Calculated properties

cubic perovskite BaGeO₃ [#221], initialized in Pm-3m symmetry | WC | calculated bandgap 0.00 eV